LiGa2S2Br (P3m1) / DFT (r2SCAN) / volume: 22.4 Å³ per atom